Calculations on orthorhombic NiPdGe<sub>2</sub> (Pmc2<sub>1</sub>) (-2.25% [010] uniaxial strain, lateral dimensions fixed) with PBEsol yield a DOS near E<sub>F</sub> (about ±0.2 eV) of 0.246 states/eV per atom, an elastic strain energy of 5.737 meV per atom and a σ<sub>uniaxial</sub> (tensile > 0) of -5.058 GPa. With PBEsol, we obtain for orthorhombic HfFe<sub>2</sub>SrO<sub>6</sub> (Imm2) (remark: not the ground state) a DOS near E<sub>F</sub> (about ±0.2 eV) of 0.527 states/eV per atom, a spin polarisation in the vicinity of the Fermi level of -75.19 % and a largest local magnetic moment (spin contribution) of 2.385 Bohr magnetons. Calculations on double perovskite IrCaBa<sub>2</sub>O<sub>6</sub> with PBEsol (remark: doubtful) yield a DOS near E<sub>F</sub> (about ±0.2 eV) of 0.407 states/eV per atom. Calculations on AlGaNAs (P-6m2) with PBEsol (remark: doubtful) yield a DOS near E<sub>F</sub> (about ±0.2 eV) of 0.030 states/eV per atom.